Computed values

At the PBEsol level, the (010) surface of BiMnSe3 (P21/m) (7.3 Å film) shows a work function φ of 4.65 eV.
At the rVV10 level, neutral V_Cl (site 4 of 6) in triclinic molybdenum nitride trichloride (P-1, #2) (40-atom cell) shows a cell spin magnetic moment of 1 μB.
According to HSE06, LaAg5Zn7 (C2) (remark: doubtful: it includes the strain energy of another functional's geometry) has a formation energy of -0.11 eV per atom.
According to r²SCAN, tetragonal Ni4InSn6 (I-42m, #121) has a density of states N(E) averaged over approximately E_F ± 0.4 eV of 0.490 states/eV per atom.
According to r²SCAN, a neutral Sr interstitial in Ba3SrPt3 (R-3) (28-atom cell, from the pure elements) has a defect formation energy of -0.82 eV.
According to PBEsol, monoclinic SrW2O6 (C2/m, #12) has a formation energy of -2.43 eV per atom.
At the PBEsol level, the (10-11) surface of LaMn6Sn4Ge2 (P6/mmm) (8.1 Å film) shows a calculated VBM–CBM gap of 0.00 eV.
At the GAM level, the (11-20) trigonal CsHgTlCl6 surface (P312, #149) (3.4 Å film) shows an EA of 4.16 eV.
According to PBEsol, the (100) orthorhombic CuGe2As3 surface (Imm2, #44) (4.0 Å film) has an EA of 4.35 eV.
At the PBEsol level, Hf_Sc in trigonal Sc3Pd2In4 (P3, #143) (1 in 9) shows a substitution energy of 0.85 eV.
According to r2SCAN+D3(BJ), a 2D slab of monoclinic TaW2S4Se2 (Cm, #8) (1 layer) has a density of states N(E) averaged over approximately E_F ± 0.2 eV of 0.324 states/eV per atom.
According to r²SCAN, Co2ZrSi2 (I4/mmm) has a cell parameter a of 3.719 Å and a lattice parameter c of 9.604 Å.
At the vdW-DF level, the (001) orthorhombic YWN2 surface (Pnma, #62) (5.2 Å film) (remark: doubtful: it includes the strain energy of another functional's geometry) shows a specific surface energy of 2.39 J/m2.
At the HLE16 level, the (10-10) rhombohedral RbTlI2 surface (R-3m, #166) (4.3 Å film) shows an EA of 3.48 eV.
According to r²SCAN, RuRh2 (I4/mmm) has a density of states N(E) averaged over approximately E_F ± 0.4 eV of 0.999 states/eV per atom.
According to r2SCAN-L, neutral V_Ni (next to 4 Co and 8 Ni) in monoclinic Co3Pd2Ni5 (Cm, #8) (30-atom cell, from the pure elements) (remark: doubtful: it includes the strain energy of another functional's geometry) has a defect formation energy of 1.35 eV.